DFT results

scheelite-type yttrium orthovanadate [I41/a], Ni at the vanadium position (Ni_V), 25% Ni
functional: AM05+U
theoretical gap between the highest occupied and lowest unoccupied levels: 0.103 eV

M'-type lutetium tantalate, Mo at the Lu position (Mo_Lu), 1 in 4
functional: hybrid DFT (HSE06)
theoretical gap between the highest occupied and lowest unoccupied levels: 3.093 eV
total spin magnetic moment of the cell: 3 μ_B
maximum local spin moment: 2.519 μ_B

PrTlMo2O8 [P4/nnc]
functional: TASK
remark: doubtful
theoretical gap between the highest occupied and lowest unoccupied levels: 0.683 eV

intermetallic WGa4 [Im-3m], Hf at the W position (Hf_W), 1 in 5
functional: hybrid DFT (HSE06)
theoretical gap between the highest occupied and lowest unoccupied levels: 0.000 eV

ordered Mg0.375Cd0.25Zn0.375S [Pm], Sb at the Mg position (Sb_Mg) (site 3 of 3), 1 in 6
functional: r2SCAN0
theoretical gap between the highest occupied and lowest unoccupied levels: 1.381 eV
total spin magnetic moment of the cell: 1 μ_B
maximum local spin moment: 0.291 μ_B

Cu3N [Pm-3m], As substituting for Cu, 16.7% As
functional: DFT (LDA)
theoretical gap between the highest occupied and lowest unoccupied levels: 0.000 eV

ordered GaP0.125As0.75Sb0.125 [Pm], Bi at the As position (Bi_As) (site 6 of 6), 1 in 12
functional: DFT (PBEsol)
theoretical gap between the highest occupied and lowest unoccupied levels: 0.000 eV

indium gallium antimonide InGa2Sb3 [P3m1]
functional: optB86b-vdW
theoretical gap between the highest occupied and lowest unoccupied levels: 0.000 eV